First-principles data

compound	system	method	remark	result
8-formula-unit anatase TiO2 cell containing 2 La_Ti and 2 Cl_O	most stable of the configurations tested, unstressed P-1 structure	r2SCAN+rVV10	not checked against measurements; the anatase cell is probably only metastable; the anatase cell is partly reconstructed	average bond length d_av of La 2.450 Å; ECN of La 5.9; average bond length d_av of Ti 1.897 Å; ECN of Ti 4.6
perovskite LaLuO3	(001) film at +2% biaxial strain, space group P21/m	r2SCAN+rVV10	not checked against measurements	average bond length d_av of La 2.492 Å; minimum La bond distance d_min 2.379 Å; ECN of La 5.7; largest La displacement magnitude u_max from ideal positions 0.30 Å; average bond length d_av of Lu 2.205 Å; minimum Lu bond distance d_min 2.158 Å
LaAlO3 (perovskite)	film orientation: (001), biaxial strain: +1%, space group: Imma, No. 74	r2SCAN+rVV10	not checked against measurements	average bond length d_av of La 2.654 Å; minimum La bond distance d_min 2.497 Å; ECN of La 11.2; largest La displacement magnitude u_max from ideal positions 0.00 Å; average bond length d_av of Al 1.904 Å; minimum Al bond distance d_min 1.886 Å
LaScO3 (perovskite)	(001)-oriented film under +3% biaxial strain, space group P21/m	r2SCAN+rVV10	not checked against measurements	average bond length d_av of La 2.528 Å; minimum La bond distance d_min 2.387 Å; ECN of La 6.3; largest La displacement magnitude u_max from ideal positions 0.27 Å; average bond length d_av of Sc 2.124 Å; minimum Sc bond distance d_min 2.062 Å
La-substituted anatase TiO2 with 2 La on the Ti sublattice and 1 vacancy on the O sublattice per 12 f.u.	most favorable arrangement found, P1 symmetry, no external stress	r2SCAN+rVV10	not checked against measurements; the anatase cell is partly reconstructed	average bond length d_av of La 2.440 Å; minimum La bond distance d_min 2.276 Å; ECN of La 6.2; largest La displacement magnitude u_max from ideal positions 0.85 Å; average bond length d_av of Ti 1.909 Å; minimum Ti bond distance d_min 1.738 Å
4H-LaInO3	space group P31c, zero stress	r2SCAN+rVV10	not checked against measurements; the 4H hexagonal cell is probably only metastable; the 4H hexagonal cell's phonons weren't tested	average bond length d_av of La 2.451 Å; ECN of La 5.7; average bond length d_av of In 2.174 Å; ECN of In 5.8